DFT results

compound, symmetry, system, method, remark, result
ZrN, Fm-3m, "free-standing 0.62 nm diameter [111] nanowire, 20 atoms per repeat, as Zr10N10", RPBE on rescaled r2SCAN geometries, -, maximum magnetic moment per atomic site 0.34 μ_B; min. on-site moment μ_min (negative if antiparallel to μ_max) -0.01 μ_B; sum of local magnetic moments per 20-atom cell 2.19 μ_B
Os2Al3, "I4/mmm, #139", "self-supporting film (orientation (101), thickness 1.27 nm), 21 atomic planes, both surfaces truncated at the Al plane 0.59 Å above the next Al plane", RPBE on rescaled r2SCAN geometries, functionals differ widely on its moments, maximum magnetic moment per atomic site 0.23 μ_B; min. on-site moment μ_min (negative if antiparallel to μ_max) 0.00 μ_B; sum of local magnetic moments per 21-atom cell 0.58 μ_B
Mo, Im-3m, "cleavage through a sheet of Ge on Mo sites in the (100) plane, 2.52 Ge per nm² or 1 per 4 primitive cells of the plane, neutral cell, cut between atomic planes 1.58 Å apart", DFT (r2SCAN), r2SCAN probably overstates the clean faces' magnetism, maximum atomic moment m_max at a rigid cleavage opening of 2.2 Å 0.58 μ_B; maximum local magnetic moment at large rigid separation 0.62 μ_B
tantalum monocarbide, "Fm-3m, #225", "isolated [110] wire in vacuum, 1.27 nm in diameter,, 36-atom Ta18C18 repeat unit", DFT (r2SCAN), "magnetic here, unlike the bulk, perhaps spuriously; functionals differ widely on its moments; its moments gain little, and may vanish with more k-points", maximum magnetic moment per atomic site 0.20 μ_B; min. on-site moment μ_min (negative if antiparallel to μ_max) -0.17 μ_B; sum of local magnetic moments per 36-atom cell 0.10 μ_B